{"formula": "Ag4Zn4InGa3", "sg": "P3m1", "xc": "DFT (PBEsol)", "remark": "doubtful: the cell and its end members may not have kept one structure", "ΔH_mix relative to AgZnGa (P3m1) and AgZnIn (P3m1) [meV per atom]": 5.001}